r²SCAN+rVV10 predicts that monoclinic TiSi2O6 (C2/c) has an atomic volume of 11.5 Å^3/atom.
r²SCAN+rVV10 gives half-Heusler BiPdYb (remark: the magnetic order is undecided) a site magnetic moment (max.) of 0.43 μB, a magnetic polarization J of 0.07 T, an abs((N_↑ − N_↓)/(N_↑ + N_↓)) at EF of 81 % and an E(lowest non-FM order) − E(FM) of 1 meV per magnetic atom.
Experiment gives NdVO4 (I41/amd) an optical gap of 3.72 eV (zircon, single crystal, 298 K, direct, from Urbach-edge fit, optical absorption). r2SCAN meta-GGA predicts that tetragonal neodymium vanadate (remark: 4f levels left out) has a calculated Eg (direct) of 3.38 eV.
VASP (r²SCAN) predicts that GaAs (dopant: Cd, doping level: 1×10¹³/cm³, strain: +0.6%) (remark: the next with an even envelope) has an energy splitting to the next level of 18.2 meV.